Calculated properties

Formula; Case; Functional; Remark; Lower principal strain of the electrode to fit the film (positive if tensile) [%]; Higher principal strain of the electrode to fit the film (positive if tensile) [%]
a shorted capacitor of wurtzite Zn0.67Mg0.33O (0001) between Ta(110) electrodes; 8 cation planes thick, ordered alloy with zigzag chains of the rarer cation, bcc Ta strained to fit the film, single domain; r²SCAN+rVV10; not checked against measurements; 2.1; 4.3
(0001)-oriented wurtzite GaN between shorted (110)-oriented niobium electrodes; film of 8 cation planes, bcc Nb electrodes strained to match it, single polarization domain; r²SCAN+rVV10; not checked against measurements; -3.5; -1.5
ZrB2/o-ZrO2/ZrB2 stack in short circuit ((001)-oriented Pca2_1 film, Zr-terminated (0001) electrodes); sharp-interface monodomain model, 8 cation planes, ZrB2 (AlB2 prototype) strained to the film's in-plane cell, cubic fluorite reference for P; r²SCAN+rVV10; not checked against measurements; -4.1; -3.9
a shorted capacitor of tetragonal (P4mm) PbTiO3 (001) between Co-ended CoAl(001) electrodes; 16 cation planes thick, ending in TiO2 below and PbO above, CsCl-type CoAl strained to fit the film, abrupt single-domain model; r²SCAN+rVV10; not checked against measurements; -2.6; -2.6